Formula, Functional, Smallest HSE06 direct gap between the first and second conduction bands near the band edge (up to 5 eV) [eV]
BaSi2-type SrGe₂, HSE06, 0.00